When a 2D form of orthorhombic ScNbN2Br2 (space group Pmm2, #25) (1 layer thick) is calculated with PBE+D3(BJ), the energy of cleavage is 0.28 J/m².
When chalcopyrite CuGaS2(110) (3.8 Å thick layer) is calculated with r²SCAN, the electron affinity (EA) is 3.31 eV.